formula	theory	remark	result
Nb3Te4 (10-10) deposited on bcc W (110)	r²SCAN+rVV10	-	work of separation 2.29 J/m²; shortest distance across 2.59 Å; contact potential -1.33 eV
Im-3m Li(110) on Pm-3m TmAu(110)	r²SCAN+rVV10	-	work of separation 1.57 J/m²; shortest distance across 2.78 Å; contact potential -0.373 eV
P31c Ge3N4(10-10) on Ia-3 La2O3(110)	r²SCAN+rVV10	-	work of separation 1.85 J/m²; shortest distance across 1.79 Å; interface dipole 2.31 eV
Sn(100) on Ta-ended TaN(10−12) (tungsten carbide structure)	r²SCAN+rVV10	-	work of separation 2.86 J/m²; contact angle 0 degrees; spacing 2.02 Å
Nb3Pt (110) deposited on Ti2C (110)	r²SCAN+rVV10	-	work of separation 5.11 J/m²; shortest distance across 2.11 Å; contact potential -0.331 eV
SrGa4 (103) deposited on BaAl2Te4 (100)	r²SCAN+rVV10	this method failed a lab check: work of separation	work of separation 0.483 J/m²
La2O2S (01-11) deposited on La2SiO5 (10-1)	r²SCAN+rVV10	-	work of separation 0.868 J/m²; shortest distance across 2.49 Å; interface dipole -0.122 eV
Rh (111) on K-ended KMgF3 (001) (cubic perovskite structure)	r²SCAN+rVV10	this method failed a lab check: a work of adhesion's change between two substrates	work of separation 0.390 J/m²; work of adhesion (at most twice the metal's surface energy) 0.389 J/m²; contact angle 149 degrees
CaO2 (001) deposited on monoclinic BiVO4 (010)	r²SCAN+rVV10	-	work of separation 0.507 J/m²; shortest distance across 2.40 Å; interface dipole -0.444 eV
AlB2 (0001) deposited on Pd2B (010)	r²SCAN+rVV10	-	work of separation 2.88 J/m²; shortest distance across 2.21 Å; contact potential -0.261 eV
Mo2GaC (0001) deposited on K3As (0001)	r²SCAN+rVV10	this method failed a lab check: work of separation	work of separation 1.16 J/m²
hexagonal Co (10-10) deposited on Sc2Si2O7 (110)	r²SCAN+rVV10	this method failed a lab check: work of separation	work of separation 1.04 J/m²
PbZrO3 (001) deposited on Ba2MgWO6 (100)	r²SCAN+rVV10	-	work of separation 2.58 J/m²; shortest distance across 2.04 Å; interface dipole 2.09 eV
InP (100) deposited on Al4CO4 (010)	r²SCAN+rVV10	-	work of separation 1.27 J/m²; shortest distance across 2.17 Å; interface dipole 0.775 eV
Al (100) deposited on RuAl2 (001)	r²SCAN+rVV10	this method failed a lab check: work of separation	work of separation 2.70 J/m²
GaAs (110) deposited on InGaP2 (100) [zincblende (110)]	r²SCAN+rVV10	-	work of separation 1.82 J/m²; shortest distance across 2.35 Å; interface dipole -0.180 eV
Fd-3m Ge(110) on I-42d ZnSnP2(110)	r²SCAN+rVV10	-	work of separation 2.19 J/m²; shortest distance across 2.35 Å; interface dipole 0.0143 eV
P6/mmm YSi2(10-10) on P63/mmc Co(10-10)	r²SCAN+rVV10	-	work of separation 3.45 J/m²; shortest distance across 2.24 Å; contact potential -0.200 eV
ZnWO4 (110) deposited on Mg3P2O8 (011)	r²SCAN+rVV10	-	work of separation 0.641 J/m²; shortest distance across 1.92 Å; interface dipole -1.11 eV
BeSiN2 (010) deposited on HgCdTe2 (100) [zincblende (110)]	r²SCAN+rVV10	-	work of separation 0.427 J/m²; shortest distance across 2.27 Å; interface dipole 0.519 eV
PtSe2 (0001) deposited on InVO4 (010)	r²SCAN+rVV10	this method failed a lab check: work of separation	work of separation 0.312 J/m²
MoO3 (100) deposited on SrNb6O16 (010)	r²SCAN+rVV10	-	work of separation 0.343 J/m²; shortest distance across 2.36 Å; interface dipole -0.680 eV
ZrAl3 (101) deposited on rhombohedral GeTe (11-20)	r²SCAN+rVV10	this method failed a lab check: work of separation	work of separation 1.68 J/m²
GaAs (110) deposited on Ca3BiN (110)	r²SCAN+rVV10	-	work of separation 0.615 J/m²; shortest distance across 2.89 Å; interface dipole 1.92 eV